First-principles data

Within mBJ, Sb substituting for Se (site 1 of 5) in Ge8SSe7 (space group Cm) (1 in 14) is found to have a computed largest eigenvalue gap in the neighborhood of the Fermi level of 0.857 eV and a computed energy gap between occupied and unoccupied states of 0.000 eV.
Within PBEsol, the (001) surface plane of Ti1 V1 (space group P4/nmm) (19.3 Å thick film) is found to have a vacuum work function of 3.55 eV.
The Hf_Ta defect in Co7 Ta1 (space group Fm-3m) (on 1 of 4 sublattice sites) was studied in r2SCAN+rVV10, where its energy of substitution equals -0.22 eV.
The (11-20) surface of ScHfN2 (space group R-3m) (7.9 Å film) was studied in HSE06 (remark: doubtful: it includes the strain energy of another functional's geometry), where its surface formation energy equals 3.08 J/m2.
Within LDA, ordered Ta0.5Nb1.5C (space group Pmn21) is found to have a N(E) within ~0.4 eV of E_F of 0.417 states/eV per atom.
Within HSE06, a neutral Ni vacancy in Sr2FeNiO6 (space group Fm-3m) (40-atom cell) (remark: doubtful) is found to have a spin polarization near the Fermi level of -28.83 %.
Within r2SCAN, the neutral V_Ba defect in Ag6 Ba2 Sr1 (space group P-31m) (27 atoms per supercell) is found to have a N(E) within ~0.4 eV of E_F of 0.352 states/eV per atom.
Within r2SCAN+D3(BJ), a sheet of Hf1 S5 Se3 Sn3 (space group Pm) (2-layer-thick film) is found to have a cleaving energy of 0.31 J/m2.
Within MEAM (force field), Cr1 Mn3 Ni2 (space group Amm2) is found to have a Hill-averaged shear modulus G_H of 51.42 GPa, a Young's modulus (Voigt–Reuss–Hill average) of 139.1 GPa, a highest Gamma-point phonon wavenumber of the calculated cell of 247.5 cm⁻¹, an isotropic Poisson ratio (VRH) of 0.353, a polycrystalline longitudinal elastic wave velocity v_l of 5.401 km s⁻¹ and a transverse sound velocity v_t of the polycrystalline aggregate of 2.574 km s⁻¹.
A neutral N vacancy (site 2 of 4) in Ga2Al3N4P (space group R3m) (30-atom cell, from the pure elements) was studied in PBEsol (remark: doubtful: it relaxed to a cell whose proportions differ from the given one's by over 8%), where its E_form equals 2.80 eV.
Ag2 Al1 Cu2 Ti1 (space group Amm2) was studied in PBEsol, where its computed bandgap energy equals 0.00 eV.
Within HSE06, Al1 Ga5 N3 Sb3 (space group Cm) is found to have a computed min. direct gap of 0.779 eV.